According to r²SCAN+rVV10, CdBr2Cl3 (P-1) has a bulk elastic modulus of 15 GPa.
According to r2SCAN, Fe3Co4 (C2/m) has a bulk elastic modulus of 198 GPa.
According to r2SCAN, Ga4Mg4AgK2NOF24 (Pm) has a bulk elastic modulus of 50 GPa.
At the r2SCAN level, Ga2AlAs3 (gallium aluminum arsenide) (Imm2) shows a bulk elastic modulus of 74 GPa.
According to r2SCAN, Mn5Pt2S12 (manganese platinum sulfide) (I4_1/amd) has a bulk elastic modulus of 57 GPa.
At the PBEsol level, intermetallic Ti2W8Fe5 (P4_2/mnm) shows a bulk elastic modulus of 269 GPa.
According to r²SCAN+U, GaFe3O4F4 (Pm) has a bulk elastic modulus of 156 GPa.
According to r2SCAN, NaAg2Fe5S9 (sodium silver iron sulfide) (P2_1) has a bulk elastic modulus of 37 GPa.
According to r2SCAN, MgTi5Cr6Ge6 (magnesium titanium chromium germanide) (Amm2) has a bulk elastic modulus of 111 GPa.
At the r²SCAN+U level, FeO (iron oxide) (Pm-3m) shows a bulk elastic modulus of 168 GPa. Experimentally, FeO (wüstite, Fm-3m) has a bulk modulus of 154 GPa (isothermal, high-pressure XRD).
According to r²SCAN+rVV10, intermetallic Au2HgIn (Pmmn) has a bulk elastic modulus of 78 GPa.
At the r²SCAN+U level, anatase (TiO2) shows a bulk elastic modulus of 198 GPa. In experiments on TiO2 (I41/amd), the bulk modulus is 183 GPa (anatase).
At the r2SCAN level, TcNi2B2 (technetium nickel boride) (Pmmn) shows a bulk elastic modulus of 296 GPa.
According to r2SCAN, MnB (manganese boride) (I4_1/amd) has a bulk elastic modulus of 250 GPa.
At the r2SCAN level, intermetallic MnCo2Ga4 (Cmmm) shows a bulk elastic modulus of 118 GPa.
According to r2SCAN, Mg8GeSi3O16 (P-4m2) has a bulk elastic modulus of 187 GPa.
At the r2SCAN level, CrMn4C3 (chromium manganese carbide) (Cmcm) shows a bulk elastic modulus of 169 GPa.
At the r2SCAN level, MoMn4Fe3 (Fmmm) shows a bulk elastic modulus of 126 GPa.
At the r2SCAN level, V3MnC2 (Pc) shows a bulk elastic modulus of 208 GPa.
At the r²SCAN+U level, Fe2MoO6 (iron molybdenum oxide) (Cc) shows a bulk elastic modulus of 167 GPa.
At the r²SCAN+U level, Co5AsO8 (C2/m) shows a bulk elastic modulus of 173 GPa.
At the r2SCAN level, LaMn6Te8 (lanthanum manganese telluride) (Fm-3m) shows a bulk elastic modulus of 48 GPa.
At the r²SCAN+rVV10 level, SnZnCdSb2Se (P3m1) shows a bulk elastic modulus of 49 GPa.
According to r2SCAN, ScIrH3 (Cmcm) has a bulk elastic modulus of 130 GPa.